Simulation summary

Compound & Symmetry & System & Functional & Lowest ω_opt(Γ) (< 0 if imaginary) [1/cm] \\
\hline
hexagonal Al4SiC4 & P63mc & +1% uniaxial strain along [1-100] & r2SCAN & 84.59 \\